Calculated properties

Calculations on AuSn₂In (space group No. 123) with DFT-r2SCAN yield a formation energy of 0.12 eV per atom.
With vdW-DF3-opt2, we obtain for RbZnAs (space group No. 187) a formation energy of -0.49 eV per atom.
With vdW-DF2, we obtain for BaCaPtO₃ (space group No. 12) a formation energy of -2.37 eV per atom.
With DFT-HSE06, we obtain for MnTl₁₂ (space group No. 204) a formation energy of 0.07 eV per atom.
With DFT-r2SCAN, we obtain for In₄B₂As₃Sb₃ (space group No. 156) a formation energy of 0.23 eV per atom.
Calculations on LaB₂C₂ (space group No. 127) with DFT-r2SCAN yield a formation energy of -0.57 eV per atom.
Calculations on ZrTiSe₄ (space group No. 2) with DFT-r2SCAN yield a formation energy of -1.32 eV per atom.
Calculations on BaCaN₁₂ (space group No. 6) with DFT-PBEsol (remark: doubtful: two programs disagree under PBEsol) yield a formation energy of -0.22 eV per atom.
With DFT (LDA), we obtain for Ga₂SSe₂ (space group No. 8) a formation energy of -0.66 eV per atom.
Calculations on PtCl₃I (space group No. 12) with r²SCAN+D3(BJ) yield a formation energy of -0.61 eV per atom.
Calculations on HfIr₂Si₂ (space group No. 139) with PET-OMat-S (machine-learned potential) yield a formation energy of -0.85 eV per atom.
Calculations on Sr₄IrAu (space group No. 123) with DFT-r2SCAN yield a formation energy of -0.39 eV per atom.
With SevenNet-0 (machine-learned potential), we obtain for TiMoSi₂ (space group No. 31) a formation energy of -0.66 eV per atom.
With r²SCAN+D4, we obtain for Cs₄RbAgO₂Te (space group No. 123) a formation energy of -1.11 eV per atom.
Calculations on BeNa₂SiSe₄ (space group No. 82) with DFT-PBEsol yield a formation energy of -0.81 eV per atom.
With DFT-HSE06, we obtain for Rh₂PdSi₂ (space group No. 127) a formation energy of -0.94 eV per atom.